Calculated properties

With transition-state theory on optB88-vdW//r2SCAN+rVV10, we obtain for the reaction O-H* + Y(MeCp)3 → O-Y(MeCp)2* + MeCpH (Y(MeCp)3 = tris(methylcyclopentadienyl)yttrium) on amorphous HfO2 with 6.7 OH/nm² (at a gas pressure of 10 Pa, in a 1.19 nm² simulation cell) (remark: r2SCAN+rVV10 missed its lab check on sticking probabilities; a lower path may exist; one patch of a glass that a learned potential made) a log10 of the reverse rate constant in s⁻¹ (250 °C) of 9.5 and a log10 of the reaction probability per collision (250 °C) of 0.0.